With HSE06, we obtain for Hg5BiTe6 (P1) (close pair) (remark: doubtful: it includes the strain energy of another functional's geometry) an interaction energy of the pair (negative for attraction) of -0.250 eV.

Calculations on Pd8Te7Cl (Pmm2) (middle pair) with r2SCAN (remark: doubtful: the cell's symmetry or starting geometry may have kept it from a lower structure) yield an interaction energy of the pair (negative for attraction) of 0.231 eV.

With MS0, we obtain for trigonal Sn3Bi12S19Cl2 (#157) (dopants far apart) (remark: doubtful: it includes the strain energy of another functional's geometry) an interaction energy of the pair (negative for attraction) of 0.289 eV.

With r2SCAN, we obtain for orthorhombic Hf8AgAu7In8 (#42) (closely spaced dopants) an interaction energy of the pair (negative for attraction) of 0.000 eV.